DFT results

- Tl3TeCl (C2/m): HSE06 hybrid DFT calculated smallest direct gap 1.222 eV
- V-Nb compound VNb₂ (I4/mmm): r2SCAN meta-GGA density of states within about 0.2 eV of the Fermi level 1.549 states/eV per atom, mean Fermi velocity 3.991 10⁵ m/s
- Mg₂K₂SbP (P4mm), 1 + 1 superlattice: DFT (PBEsol) formation energy -0.60 eV per atom
- Sr-Zn-Pd-Ga compound SrZnPd₂Ga (I4̄m2): r2SCAN meta-GGA volume 20.1 Å³ per atom
- CdLa₂N₂ (cadmium lanthanum nitride) (I4/mmm): DFT (PBEsol) bulk modulus 97 GPa
- BiAlSe₃ (bismuth aluminum selenide) (R3m): HSE06+D3 (remark: without LO-TO splitting) highest zone-center phonon 329 cm⁻¹
- In₄AsPBi₂ (I4̄), +1.5% biaxial strain in the (001) plane: HSE06 hybrid DFT volume 32.6 Å³ per atom
- SrP₄ (strontium phosphide) (P2₁/c): r2SCAN meta-GGA (remark: without LO-TO splitting) highest zone-center phonon 482 cm⁻¹